Calculated properties

1. ferroelectric orthorhombic hafnium oxide, Al interstitial defect: r2SCAN with HSE06 band edges (remark: a lower state may be missing; a further charge may be stable) lowest thermodynamically stable charge state -3 e
2. InAl3As4 (space group P-43m), W on In's site, an ordered alloy: DFT-HSE06 d_min(W–As), q = +1 2.48 Å, displacement of W from the lattice site in charge state +1 0.02 Å, d_min(W–As), q = 0 2.51 Å, displacement of W from the lattice site in charge state 0 0.07 Å, d_min(W–As), q = -1 2.53 Å, displacement of W from the lattice site in charge state -1 0.01 Å
3. the reaction RhCl(PF3)2* → RhCl(PF3)* + PF3* on Rh(111) precovered with 12.7 H per nm², 1.57 nm² cell: r2SCAN+rVV10//rev-vdW-DF2 (remark: the same calculation in rev-vdW-DF2 missed its lab check on clean surfaces' barriers; the barrier may be too high, as the path starts above the reactants' lowest state; the slab's lower magnetic state isn't used) transition-state energy relative to the adsorbed reactant 0.55 eV, E_TS − E(gas-phase reactant) -2.75 eV, change in transition-state energy from the clean surface, with both energies relative to the gas 0.92 eV
4. nitrogen-on-oxygen substitutional defect in amorphous indium-gallium-zinc oxide (In:Ga:Zn molar ratio of 3:1:2), host O site with Zn/In/Zn/In neighbours originally at 1.93/2.17/2.22/2.26 Å: DFT-r2SCAN (remark: a learned potential made the glass; not checked against measurements, and a related check on crystals missed; a single hole may be bound too weakly; one site in one model; includes a lasting rearrangement of the glass) transition level ε(+/0) measured down from the CBM 0.38 eV, transition level ε(+/0) measured from the VBM 0.54 eV
5. a single Au adatom on Ir(111) under 1.5% of biaxial compression: r2SCAN+rVV10 adatom–Ir bond length (shortest) at the lowest-barrier diffusion transition state 2.61 Å, transition-state height above the clean surface's topmost atom, for the lowest-barrier hop 2.23 Å, Bader charge at the transition state of the lowest-barrier hop -0.06 e, magnitude of the adatom's Hirshfeld magnetic moment (spin only) at the easiest hop's transition state 0.00 Bohr magnetons
6. h-boron nitride (space group P63/mmc), pair made of Al incorporated on the B sublattice and Be incorporated on the B sublattice, at the measured lattice, charge +1, spin 1, about C1 symmetry, nucleus: B with 3 N at 1.42 to 1.44 Å, 3.18 Å from the atom with the most spin: r2SCAN on HSE06 geometries ¹¹B quadrupolar coupling constant C_Q 3.83 MHz, site spin magnetisation (Voronoi-cell integration) -0.015 electrons
7. HZO (space group Pc), pair made of La incorporated on the Zr sublattice and Y incorporated on the Hf sublattice, polar orthorhombic phase, Hf and Zr in alternate (001) planes, charge -1, spin 1/2, about C1 symmetry, nucleus: O with 1 O at 2.08 Å, 2 Hf at 2.19 to 2.34 Å and 2 Zr at 2.21 to 2.27 Å, 2.08 Å from the atom with the most spin: r2SCAN on HSE06 geometries (remark: this charge is never the stable one; in a test radical the isotropic part was over 25% off the all-electron value) isotropic part of the ¹⁷O hyperfine tensor -84.3 MHz, anisotropic part b of the ¹⁷O hyperfine interaction (A∥ = a_iso + 2b) -61.5 MHz
8. wurtzite BeO (space group P63mc), Br on O's site: DFT-r2SCAN d_min(Br–Be), q = 0 2.04 Å, displacement of Br from the lattice site in charge state 0 0.06 Å, d_min(Br–Be), q = -1 2.03 Å, displacement of Br from the lattice site in charge state -1 0.06 Å
9. gaseous CoH2Cl, name: chlorodihydridocobalt: binary-encounter-Bethe (BEB) theory on Hartree-Fock orbitals with an ωB97M-V threshold (remark: not checked against measurements; its ionization threshold is unsure; a ground state's spin is unsure; a species has a lower, rearranged form) Maxwell-averaged electron ionisation rate coefficient ⟨σv⟩ at T_e = 2 eV 1.5e-16 m³/s, Maxwell-averaged electron ionisation rate coefficient ⟨σv⟩ at T_e = 3 eV 1.4e-15 m³/s, Maxwell-averaged electron ionisation rate coefficient ⟨σv⟩ at T_e = 5 eV 9.9e-15 m³/s, Maxwell-averaged electron ionisation rate coefficient ⟨σv⟩ at T_e = 10 eV 5.2e-14 m³/s
10. tetragonal strontium titanate (space group I4/mcm), Ru incorporated on the Ti sublattice, total magnetization (μB): 1 for q = -1, 0 for q = -2: DD-r2SCAN (remark: depends on the cell's size; may include a distortion of the host itself; such values missed their lab check) Franck–Condon energy E_FC in final charge state -1, from the ground-state geometry of initial charge state -2 0.64 eV, Huang–Rhys factor in charge state -1, starting from the geometry of charge state -2 12, effective phonon energy ħΩ in charge state -1, along the -1/-2 configuration coordinate 38 meV, Franck–Condon energy E_FC in final charge state -2, from the ground-state geometry of initial charge state -1 0.63 eV, Huang–Rhys factor in charge state -2, starting from the geometry of charge state -1 12, effective phonon energy ħΩ in charge state -2, along the -1/-2 configuration coordinate 38 meV
11. the product complex of the gas-phase ligand exchange VCl4 + AlH(CH3)2 → VHCl3 + Al(CH3)2Cl, doublet: r2SCAN-D4//ωB97X-D3(BJ) (remark: not checked against measurements) ΔH_298 with respect to the isolated reactants -109.4 kJ/mol
12. alpha-quartz silica, pair made of Zr incorporated on the Si sublattice and an O interstitial, charge +1, spin 1/2, about C1 symmetry, nucleus: Zr with 6 O at 1.89 to 2.52 Å, part of the defect, 2.32 Å from the atom with the most spin: PBEsol on HSE06 geometries (remark: the isotropic part is numerically unsure by about 3 MHz; the isotropic part lacks core polarization) ⁹¹Zr isotropic hyperfine coupling constant 2.23 MHz
13. zinc-blende gallium arsenide (space group F-43m), pair made of a Ga-on-As antisite defect and a Li interstitial defect, C3v-symmetric defect, net charge -1: RPBE at r2SCAN's lattice d_min(Li–Ga) at the defect (64-atom host supercell, 1 k-point) 2.451 Å
14. zinc-blende indium phosphide, P-on-In antisite defect, charge +1, Td symmetry, local vibrational mode: the highest of 4, mostly of atoms other than the defect's P, 2-fold degenerate, in a phonon gap: DFT-r2SCAN (remark: its lab check passed, but had no case like this; the structure changed as it relaxed; the cell may be too small) harm. freq. 285 cm⁻¹, harmonic vibrational frequency (64-site supercell, single k-point) 282 cm⁻¹
15. 3C-silicon carbide, Ni incorporated on the Si sublattice, 3C polytype, charge 0, spin 1, about Cs symmetry, nucleus: C with 3 Si at 1.88 to 1.90 Å and 1 Ni at 1.96 Å, 1.96 Å from the atom with the most spin: DFT-HSE06 smallest-magnitude principal value of the ¹³C hyperfine tensor 0.43 MHz, intermediate-magnitude principal value of the ¹³C hyperfine tensor 0.68 MHz, largest-magnitude principal value of the ¹³C hyperfine tensor -25.4 MHz, core contribution to A_iso(¹³C) 8.59 MHz
16. gaseous InCl2(PH3), name: dichloro(phosphine)indium: binary-encounter-Bethe (BEB) theory on G0W0 levels//ωB97X-D3(BJ) (remark: this method missed its lab check) peak value of the total electron ionisation cross-section Q_ion 16.6 Å²
17. C replacing Si near the SiO2/4H-SiC interfaces on both polar faces (model 3), in 4H-SiC at 0.8 Å from interface 1, the Si-face (0001) side contacting SiO2, (3C, 1O)-coordinated site: DFT-HSE06 (remark: one site in one model; a metastable level; its rebonding leaves an atom further out short of a bond; this method missed its lab check; includes rebonding) vertical (+2 → +1) level relative to the valence band maximum of 4H-SiC 1.58 eV, lattice relaxation energy following the vertical +2 → +1 transition 1.27 eV, 1D configuration coordinate offset ΔQ, charge states +2/+1 11.7 amu^½ Å
18. clean (10-10)-oriented GaN surface, surface N atom (bonded to 3 Ga, and to C of the adsorbate; level with the adsorbate-free surface's top heavy atom) beside intact adsorbed RuCp2, at a coverage of 1.01/nm²: HSE06 ΔSCF on r2SCAN+rVV10 geometries (remark: its lab check passed, but had no case like this; partly dissociated, with a bond stretched by over 18%) N 1s binding energy (referenced to the vacuum level of the adsorbate-free surface, calibrated to one measured line) 402.21 eV, N 1s chemical shift referenced to the substrate's own N 1s line 0.42 eV
19. surface reaction Si2H6(ads) + F(ads) → SiH3SiH2(ads) + HF(ads) on Mo(110) bearing 7.1 preadsorbed F per nm², lateral cell area: 1.12 nm²: RPBE//rev-vdW-DF2 (remark: the layer rearranges into a higher form than its reference, and a lower one may exist; an adsorbate has partly split; an adsorbed state may be short-lived; it may split as it lands; the barrier may be far too high, as the path may not begin at the reactant's lowest pose) activation energy relative to the separately adsorbed reactants 2.47 eV
20. the reaction SiH3N(CH3)2* → SiH2N(CH3)2* + H* on Ru/Si-terminated CsCl-type RuSi(110) precovered with 2.1 tmm per nm², 0.97 nm² cell, tmm: trimethylenemethane: harmonic transition-state theory on RPBE//rev-vdW-DF2 (remark: an adsorbed state may be short-lived; it may split as it lands; may be too fast, as any rise to the separated fragments isn't counted) log10 k_fwd (s⁻¹) at 200 °C 9.9, log10 k_fwd (s⁻¹) at 300 °C 10.5, log10 k_fwd (s⁻¹) at 400 °C 11.0
21. the gas-phase addition MoOCl3 + Si2H6 → Mo(SiH3O)(SiH3)Cl3: transition-state theory with Eckart tunneling on ωB97M-V//ωB97X-D3(BJ) (ωB97X-V for some structures) (remark: not checked against measurements; may be far slower at low pressure) log₁₀ of the second-order rate constant (cm³ molecule⁻¹ s⁻¹) in the infinite-pressure limit at 100 °C -25.8, log₁₀ of the second-order rate constant (cm³ molecule⁻¹ s⁻¹) in the infinite-pressure limit at 200 °C -23.6, log₁₀ of the second-order rate constant (cm³ molecule⁻¹ s⁻¹) in the infinite-pressure limit at 300 °C -22.2, log₁₀ of the second-order rate constant (cm³ molecule⁻¹ s⁻¹) in the infinite-pressure limit at 400 °C -21.1
22. amorphous In-Zn-O with In:Zn = 1:5, O atom (bonded to 3 In and 1 Zn; 3.15 Å from the defect) at an O vacancy (charge +2; the missing O was bonded to 3 In and 1 Zn; nearest metals In at 2.3 Å, In at 2.4 Å, In at 2.7 Å, Zn at 2.8 Å and Zn at 3.2 Å): LAK on r2SCAN geometries (remark: such values missed their lab check; a learned potential made the glass) ¹⁷O quadrupole coupling constant (C_Q) -2.37 MHz
23. gaseous Se(OH)(OtBu), name: (tert-butoxo)(hydroxo)selenium: ωB97M-V without VV10//ωB97X-D3(BJ) molecular dipole moment 0.69 D
24. isolated Cd atom on defective free-standing ML 1H-MoTe2 (one V_Te, upper Te sublayer), adsorbed from above: r2SCAN+rVV10 Cd Bader charge 0.25 e, Hirshfeld moment on Cd 0.13 Bohr magnetons, total magnetic moment 2 Bohr magnetons, shortest Cd-Mo distance 2.82 Å